Simulation summary

[transition-state theory on HSE06-D3(BJ)//r2SCAN+rVV10] NH2/NH-terminated amorphous Si3N4 (4.3 NH2/nm², 4.3 NH/nm²), reaction B2H6 → B2H6* (in which its B-H bond parts), 10 Pa gas pressure, 1.16 nm² cell (remark: r2SCAN+rVV10 missed its lab check on sticking probabilities; its edge-sharing tetrahedra may be unusually reactive; one patch of a glass that a learned potential made; other bonds change too; the product can fall back, so it assumes a further step that takes 1 s; the slab has a lower form): log10 of the net rate per site in s⁻¹ at 150 °C, ignoring competing reactions = -0.7, log10 of the net rate per site in s⁻¹ at 250 °C, ignoring competing reactions = -2.9, log10 of the net rate per site in s⁻¹ at 350 °C, ignoring competing reactions = -4.3, log10 of the net rate per site in s⁻¹ at 450 °C, ignoring competing reactions = -5.3
[transition-state theory on HSE06-D3(BJ)//r2SCAN+rVV10] amorphous SiO2 with 4.1 OH per nm², reaction O-H* + MoO2Cl2 → O-MoO2Cl* + HCl at a full inhibitor layer of trimethoxy(propyl)silane (bound by Si(nPr)(OMe)3 + H* → SiC5H13O2* + CH4O; 2.8 per nm²), 1.45 nm² cell, gas at 10 Pa (remark: not checked against measurements; one patch of a glass that a learned potential made; the slab has a lower form; with estimated vibrations): log10 of the net rate per site in s⁻¹ at 250 °C, ignoring competing reactions = -10.8, log10 of the net rate per site in s⁻¹ at 400 °C, ignoring competing reactions = -8.7, log10 of the net rate per site in s⁻¹ at 550 °C, ignoring competing reactions = -7.3
[transition-state theory on r2SCAN+rVV10] Mo(110) (clean surface), reaction Mo(CO)6 → Mo(CO)5* + CO* at a full inhibitor layer of 1,2,4-triazole (bound by triazole → C2H3N3*; 2.6 per nm²), 10 Pa gas pressure, 1.54 nm² cell (remark: not checked against measurements; from a constrained structure, not a true saddle; other bonds change too; the inhibitors move aside, over an unknown barrier; the top may be a constrained point on the way into the layer; with estimated vibrations): log10 of the net rate per site in s⁻¹ at 150 °C, ignoring competing reactions = 3.7, log10 of the net rate per site in s⁻¹ at 250 °C, ignoring competing reactions = 2.8, log10 of the net rate per site in s⁻¹ at 350 °C, ignoring competing reactions = 2.1
[transition-state theory on optB88-vdW//r2SCAN+rVV10] Cu(111) (clean surface), reaction Co(CO)3(NO) → O* + C3CoNO3*, 10 Pa gas pressure, 0.88 nm² cell (remark: r2SCAN+rVV10 missed its lab check on sticking probabilities; the product can fall back, so it assumes a further step that takes 1 s; with estimated vibrations): log10 of the net rate per site in s⁻¹ at 150 °C, ignoring competing reactions = -2.6, log10 of the net rate per site in s⁻¹ at 250 °C, ignoring competing reactions = -2.2, log10 of the net rate per site in s⁻¹ at 350 °C, ignoring competing reactions = -3.0, log10 of the net rate per site in s⁻¹ at 450 °C, ignoring competing reactions = -4.3
[transition-state theory on rev-vdW-DF2//r2SCAN+rVV10] Ru(0001) (clean surface), reaction Hf(NMe2)4 → C8H23HfN4* + H* (by C-H scission; Hf(NMe2)4 = tetrakis(dimethylamido)hafnium) at a full inhibitor layer of aniline (bound by aniline → C6H6N* + ½ H2; 1.9 per nm²), less one molecule per cell,, 10 Pa gas pressure, 1.57 nm² cell (remark: not checked against measurements; with estimated vibrations): log10 of the net rate per site in s⁻¹ at 150 °C, ignoring competing reactions = 4.1, log10 of the net rate per site in s⁻¹ at 250 °C, ignoring competing reactions = 4.1, log10 of the net rate per site in s⁻¹ at 350 °C, ignoring competing reactions = 4.0
[transition-state theory on optB88-vdW//r2SCAN+rVV10] amorphous Si2N2O with 1.7 NH2, 3.4 OH and 3.4 NH per nm², reaction O-H* + RuO4 → O-RuO3(OH)*, 1.18 nm² cell, gas at 10 Pa (remark: r2SCAN+rVV10 missed its lab check on sticking probabilities; an electron probably moves on adsorption; its edge-sharing tetrahedra may be unusually reactive; one patch of a glass that a learned potential made; the product can fall back, so it assumes a further step that takes 1 s; the slab has a lower form): log10 of the net rate per site in s⁻¹ at 150 °C, ignoring competing reactions = -15.0, log10 of the net rate per site in s⁻¹ at 250 °C, ignoring competing reactions = -14.6, log10 of the net rate per site in s⁻¹ at 350 °C, ignoring competing reactions = -14.4, log10 of the net rate per site in s⁻¹ at 450 °C, ignoring competing reactions = -14.2
[transition-state theory on r2SCAN+rVV10] TiN (100), bare, reaction [C5H7O2]* + Mo(C6H6)2 → [C5H7O2]Mo(C6H6)* + C6H6 at a full inhibitor layer of acetylacetone (enol) (bound by Hacac → C5H7O2* + ½ H2; 3.4 per nm²), 10 Pa gas pressure, 1.78 nm² cell (remark: not checked against measurements; a higher saddle may lie on the way; a spectator ligand has slipped on or left its metal; a structure isn't fully relaxed; an unconfirmed saddle; its electronic state is in doubt; with estimated vibrations): log10 of the net rate per site in s⁻¹ at 150 °C, ignoring competing reactions = -40.6, log10 of the net rate per site in s⁻¹ at 250 °C, ignoring competing reactions = -32.8, log10 of the net rate per site in s⁻¹ at 350 °C, ignoring competing reactions = -27.5
[transition-state theory on optB88-vdW//r2SCAN+rVV10] Si0.5Ge0.5(100)-(2×1), with one H on each dimer atom, reaction Si-H* + SiMe3(NMe2) → Si-SiMe3* + HNMe2 (SiMe3(NMe2) = (dimethylamino)trimethylsilane), 1.22 nm² cell, gas at 10 Pa (remark: r2SCAN+rVV10 missed its lab check on sticking probabilities; one random arrangement of the alloy; with estimated vibrations): log10 of the net rate per site in s⁻¹ at 150 °C, ignoring competing reactions = -11.3, log10 of the net rate per site in s⁻¹ at 250 °C, ignoring competing reactions = -9.5, log10 of the net rate per site in s⁻¹ at 350 °C, ignoring competing reactions = -8.3, log10 of the net rate per site in s⁻¹ at 450 °C, ignoring competing reactions = -7.3
[transition-state theory on rev-vdW-DF2//r2SCAN+rVV10] amorphous HfO2 with 6.7 OH per nm², reaction C2H5O* + H* → EtOH at a full inhibitor layer of ethanol (bound by EtOH + OH* → C2H5O* + H2O; 5.9 per nm²), 1.19 nm² cell (remark: r2SCAN+rVV10 missed its lab check on layers' densities and losses; one patch of a glass that a learned potential made; the loss may only thin the layer): log10 of the net rate per site in s⁻¹ at 150 °C, ignoring competing reactions = 8.4, log10 of the net rate per site in s⁻¹ at 250 °C, ignoring competing reactions = 9.7, log10 of the net rate per site in s⁻¹ at 350 °C, ignoring competing reactions = 10.4, log10 of the net rate per site in s⁻¹ at 450 °C, ignoring competing reactions = 10.9
[transition-state theory on r2SCAN+rVV10] bare W(110), reaction Hf(NMe2)4 → Hf(NMe2)3* + NMe2* (Hf(NMe2)4 = tetrakis(dimethylamido)hafnium) at a full inhibitor layer of butyl(dimethylamino)dimethylsilane (bound by SiMe2(nBu)(NMe2) → SiC8H20N* + ½ H2; 2.0 per nm²), 1.48 nm² cell, gas at 10 Pa (remark: not checked against measurements; a product has no bond to the surface, and might desorb; the product can fall back, so it assumes a further step that takes 1 s; with estimated vibrations): log10 of the net rate per site in s⁻¹ at 150 °C, ignoring competing reactions = -27.4, log10 of the net rate per site in s⁻¹ at 250 °C, ignoring competing reactions = -25.9, log10 of the net rate per site in s⁻¹ at 350 °C, ignoring competing reactions = -24.9
[transition-state theory on ωB97M-V//r2SCAN+rVV10] amorphous Al2O3 with 7.2 OH/nm², reaction Hf(OtBu)4 → Hf(OtBu)3* + OtBu* (Hf(OtBu)4 = tetrakis(tert-butoxo)hafnium), 10 Pa gas pressure, 2.22 nm² cell (remark: r2SCAN+rVV10 missed its lab check on sticking probabilities; includes a surface proton's move; one patch of a glass that a learned potential made; other bonds change too; the product can fall back, so it assumes a further step that takes 1 s; the saddle may be that of another motion; the slab has a lower form; with estimated vibrations): log10 of the net rate per site in s⁻¹ at 150 °C, ignoring competing reactions = -1.3, log10 of the net rate per site in s⁻¹ at 250 °C, ignoring competing reactions = -0.8, log10 of the net rate per site in s⁻¹ at 350 °C, ignoring competing reactions = -2.9, log10 of the net rate per site in s⁻¹ at 450 °C, ignoring competing reactions = -5.2